Simulation summary

1. Zn2STe in P-4m2, -1.5% biaxial strain in the (001) plane: LAK strain energy per atom 3.512 meV atom⁻¹, average in-plane stress (σ_xx + σ_yy)/2 (tensile > 0) -1.054 GPa
2. InGaN2 in R-3m, +3% uniaxial strain along [0001]: GFN1-xTB (tight binding) strain energy per atom 4.251 meV atom⁻¹, uniaxial stress σ (positive in tension) 3.655 GPa
3. iron diarsenide in Pnnm, +3% uniaxial strain along [100], other dimensions held: PET-MAD-S 1.6 (machine-learned potential) strain energy per atom 12.58 meV atom⁻¹, uniaxial stress σ (positive in tension) 8.859 GPa
4. GaAlN2 in P3m1, +3% biaxial strain in the (0001) plane: DFT (PBEsol) strain energy per atom 25.28 meV atom⁻¹, average in-plane stress (σ_xx + σ_yy)/2 (tensile > 0) 11.89 GPa
5. MgZnSSe in P3m1, -0.5% biaxial strain in the (0001) plane: DFT-LDA strain energy per atom 0.424 meV atom⁻¹, average in-plane stress (σ_xx + σ_yy)/2 (tensile > 0) -0.578 GPa
6. Pb2SnS2Se in I4/mmm, +1.5% biaxial strain in the (001) plane: DFT (PBEsol) strain energy per atom 5.101 meV atom⁻¹, average in-plane stress (σ_xx + σ_yy)/2 (tensile > 0) 2.093 GPa
7. α-germanium(II) telluride, +1% biaxial strain in the (0001) plane: MACE-MPA-0 (machine-learned potential) strain energy per atom 1.213 meV atom⁻¹, average in-plane stress (σ_xx + σ_yy)/2 (tensile > 0) 0.681 GPa
8. AlB2N2P in P3m1, +1.5% biaxial strain in the (0001) plane, other dimensions held: LAK strain energy per atom 6.009 meV atom⁻¹, average in-plane stress (σ_xx + σ_yy)/2 (tensile > 0) 6.997 GPa